HgIn2S4 (space group Fd-3m), (100) surface by r2SCAN+rVV10 -> γ_surf 0.6 J/m2
Ti-W compound Ti3W (space group P21/m), (20-3)-oriented surface by DFT (r2SCAN) -> γ_surf 2.1 J/m2
HfNb2C2 (space group R-3m), (01-15) surface by DFT (r2SCAN) -> γ_surf 2.2 J/m2
D03 Ta3W, (210)-oriented surface by DFT (r2SCAN) -> γ_surf 3.0 J/m2
InAl3As4 (indium aluminum arsenide) (space group P-43m), (210)-oriented surface by DFT (r2SCAN) -> γ_surf 1.0 J/m2
CsPd2O3 (space group R-3m), (0001) surface by DFT (r2SCAN) -> γ_surf 0.2 J/m2
Rh6In2Si (rhodium indium silicide) (space group Fm-3m), (211)-oriented surface by DFT (r2SCAN) -> γ_surf 1.6 J/m2
Gd(OH)3 (space group P63/m), (11-20) surface by DFT (r2SCAN) -> γ_surf 0.5 J/m2
InAlO3 (indium aluminum oxide) (space group P63/mmc), (10-11)-oriented surface by r2SCAN+rVV10 -> γ_surf 1.7 J/m2
Bi2GeTe4 (space group R3m), (11-20) surface by r2SCAN+rVV10 -> γ_surf 0.5 J/m2
V6Ni16Si7 G-phase, (110)-oriented surface by DFT (r2SCAN) -> γ_surf 2.2 J/m2
NdRh2Pd4InB (space group P4mm), (113) surface by DFT (r2SCAN) -> γ_surf 1.6 J/m2
Bi8Te3 (bismuth telluride) (space group R-3m), (01-15)-oriented surface by DFT (r2SCAN) -> γ_surf 0.4 J/m2
Pb3GeO8 (space group Immm), (001) surface, another cut by DFT (r2SCAN) -> γ_surf 1.1 J/m2
Sc8C2N3 (space group C2/m), (310)-oriented surface by DFT (r2SCAN) -> γ_surf 1.4 J/m2
CsCl-type PdAl, (111)-oriented surface by DFT (r2SCAN) -> γ_surf 1.6 J/m2
Sr-Ag-In compound Sr2AgIn3 (space group Cm), (11-2)-oriented surface by DFT (r2SCAN) (remark: perhaps lowered by a distortion) -> γ_surf 0.7 J/m2
Sr3BiN (strontium bismuth nitride) (space group Pm-3m), (100)-oriented surface by r2SCAN+rVV10 (remark: may be polar) -> γ_surf 0.9 J/m2
Sc-Co-In compound Sc3Co2In4 (space group P-6), (10-10)-oriented surface by DFT (r2SCAN) -> γ_surf 1.2 J/m2
Y3IrO6 (yttrium iridium oxide) (space group R-3), (21-34)-oriented surface by DFT (r2SCAN) -> γ_surf 1.4 J/m2
27R-SiC (space group R3m), (0001) surface by DFT (r2SCAN) (remark: may be polar) -> γ_surf 4.3 J/m2; vs experiment: SiC (hexagonal, P63mc): mean surface energy = 3 J/m²
Hf3MoZn2 (space group P-3m1), (01-12) surface by DFT (r2SCAN) -> γ_surf 2.1 J/m2
Sc-Ir-Al compound Sc2Ir3Al (space group Cmmm), (151)-oriented surface by DFT (r2SCAN) -> γ_surf 2.2 J/m2
Co2Ge3 (cobalt germanide) (space group C2/c), (11-1)-oriented surface by DFT (r2SCAN) -> γ_surf 1.1 J/m2
Li8CeO6 (lithium cerium oxide) (space group R-3), (2-1-13)-oriented surface by DFT (r2SCAN) -> γ_surf 0.7 J/m2
Ag2Au3Zn3 (space group Immm), (112) surface by DFT (PBEsol) -> γ_surf 1.1 J/m2
MnFeGa2 (space group I4/mmm), (112) surface by r2SCAN+rVV10 -> γ_surf 1.5 J/m2
beta-calcium, (100)-oriented surface by DFT (r2SCAN) -> γ_surf 0.5 J/m2
LiSiBO4 (space group I-4), (112)-oriented surface by r2SCAN+rVV10 -> γ_surf 1.4 J/m2
Hf4CN (space group I41md), (310) surface by DFT (r2SCAN) -> γ_surf 2.3 J/m2
MnGa2S4 (space group I-4), (100) surface by DFT (r2SCAN) -> γ_surf 0.6 J/m2
Cu2MgGeTe4 (space group I-4), (112) surface by DFT (r2SCAN) (remark: may be polar) -> γ_surf 0.4 J/m2